With HSE06, we obtain for nitrogen replacing oxygen next to tantalum replacing hafnium in ferroelectric orthorhombic HfO2 (charge +1, spin 1/2, on the O site with 3 Hf at a mean 2.10 Å, about C1 symmetry, nucleus: Hf with 6 O at 2.03 to 2.24 Å and 1 N at 2.25 Å, 2.25 Å from the atom with the most spin) (remark: hardly checked against measurements for such a metal; the electron may be partly the host's own; the isotropic part lacks core polarization) a principal component of A(¹⁷⁷Hf) with the smallest absolute value of -13.9 MHz, a ¹⁷⁷Hf principal hyperfine coupling constant (middle by magnitude) of -14.5 MHz and a principal component of A(¹⁷⁷Hf) with the largest absolute value of -15.9 MHz.